Calculated properties

vitreous Nb2O5, reaction Nb-O + NH3 → Nb-NH2 + H-O of one molecule with one Nb-O bond, one site chosen for a low-lying transition state, bond length 3.39 Å, 5 O on the attacked Nb, 2 Nb on the leaving O at 113° and 134° to the bond, molecule alongside prior to reaction by r²SCAN+rVV10 (remark: a learned potential made the glass; other bonds change too) -> distance from the attacked Nb to the leaving O 3.37 Å, distance from the attacked Nb to the molecule's N 3.48 Å, distance from the molecule's N to the transferred H 1.02 Å, distance from the leaving O to the transferred H 2.89 Å